Computed values

AcVO₃ (C2/c, no. 15), ion: H, by: interstitial, directions: 3 / HSE06 (on a learned potential's structures, which DFT didn't relax again where its forces were small, with any size correction from that potential's own relaxations, and in HSE06's lattice) / HSE06 hydrogen interstitial migration energy for three-dimensional diffusion 0.36 eV
zircon-type ScVO₄ (I4₁/amd, no. 141), ion: H, by: interstitial, directions: 3 / HSE06 (on a learned potential's structures, which DFT didn't relax again where its forces were small, with any size correction from that potential's own relaxations, and in HSE06's lattice) / HSE06 hydrogen interstitial migration energy for three-dimensional diffusion 0.60 eV
Ce₂Ho₃Pa₃O₁₆ (Im3̄m, no. 229), ion: H, by: interstitial, directions: 3 / HSE06 (on a learned potential's structures, which DFT didn't relax again where its forces were small, with any size correction from that potential's own relaxations, and in HSE06's lattice) / HSE06 hydrogen interstitial migration energy for three-dimensional diffusion 0.16 eV
LaDyAl2O6 (Pmn21), ion: H, by: interstitial, directions: 3 / a search for hops corrected in HSE06 (with a learned potential, which alone relaxed some or all structures) / HSE06 hydrogen interstitial migration energy for three-dimensional diffusion 0.70 eV
cubic double perovskite Ba₂HoTaO₆, ion: H, by: interstitial, directions: 3 / HSE06 (on a learned potential's structures, which DFT didn't relax again where its forces were small, with any size correction from that potential's own relaxations, and in HSE06's lattice) / HSE06 hydrogen interstitial migration energy for three-dimensional diffusion 0.51 eV
alpha-quartz GeO₂ / a search for hops corrected in HSE06 (with a learned potential, which alone relaxed some or all structures) / HSE06 hydrogen interstitial migration energy for three-dimensional diffusion 0.30 eV
Ba₂CaTi₃O₉ (P3m1, no. 156), ion: H, by: interstitial, directions: 3 / HSE06 (on a learned potential's structures, which DFT didn't relax again where its forces were small, with any size correction from that potential's own relaxations, and in HSE06's lattice) / HSE06 hydrogen interstitial migration energy for three-dimensional diffusion 0.77 eV
double perovskite Ba₂InNbO₆, ion: H, by: interstitial, directions: 3 / a search for hops corrected in HSE06 (with a learned potential, which alone relaxed some or all structures) / HSE06 hydrogen interstitial migration energy for three-dimensional diffusion 0.42 eV
Lu₂Ge₂O₇ (C2/m, no. 12) / a search for hops corrected in HSE06 (with a learned potential, which alone relaxed some or all structures) / HSE06 hydrogen interstitial migration energy for three-dimensional diffusion 0.70 eV
spinel ZnFe2O4 (Fd-3m), ion: H, by: interstitial, directions: 3 / HSE06 (on a learned potential's structures, which DFT didn't relax again where its forces were small, with any size correction from that potential's own relaxations, and in HSE06's lattice) / HSE06 hydrogen interstitial migration energy for three-dimensional diffusion 0.41 eV
corundum-type V2O3 (R-3c), ion: H, by: interstitial, directions: 3 / HSE06 (on a learned potential's structures, which DFT didn't relax again where its forces were small, with any size correction from that potential's own relaxations, and in HSE06's lattice) / HSE06 hydrogen interstitial migration energy for three-dimensional diffusion 0.63 eV
Ho₃Th₂Pa₃O₁₆ (Im3̄m, no. 229), ion: H, by: interstitial, directions: 3 / HSE06 (on a learned potential's structures, which DFT didn't relax again where its forces were small, with any size correction from that potential's own relaxations, and in HSE06's lattice) / HSE06 hydrogen interstitial migration energy for three-dimensional diffusion 0.44 eV
GdPaO₄ (Pmmn, no. 59) / a search for hops corrected in HSE06 (with a learned potential, which alone relaxed some or all structures) (remark: here with no correction for the supercell's size) / HSE06 hydrogen interstitial migration energy for three-dimensional diffusion 0.81 eV
zircon-type ThGeO₄, ion: H, by: interstitial, directions: 3 / a search for hops corrected in HSE06 (with a learned potential, which alone relaxed some or all structures) / HSE06 hydrogen interstitial migration energy for three-dimensional diffusion 0.51 eV
In₃GaO₆ (R3̄, no. 148) / a search for hops corrected in HSE06 (with a learned potential, which alone relaxed some or all structures) / HSE06 hydrogen interstitial migration energy for three-dimensional diffusion 1.02 eV
α-Fe2O3 (R-3c), ion: H, by: interstitial, directions: 3 / a search for hops corrected in HSE06 (with a learned potential, which alone relaxed some or all structures) / HSE06 hydrogen interstitial migration energy for three-dimensional diffusion 0.67 eV
SrMnO3 (Pm-3m), ion: H, by: interstitial, directions: 3 / HSE06 (on a learned potential's structures, which DFT didn't relax again where its forces were small, with any size correction from that potential's own relaxations, and in HSE06's lattice) / HSE06 hydrogen interstitial migration energy for three-dimensional diffusion 0.25 eV
monoclinic LaTaO₄ (P2₁/c, no. 14) / HSE06 (on a learned potential's structures, which DFT didn't relax again where its forces were small, with any size correction from that potential's own relaxations, and in HSE06's lattice) / HSE06 hydrogen interstitial migration energy for three-dimensional diffusion 1.11 eV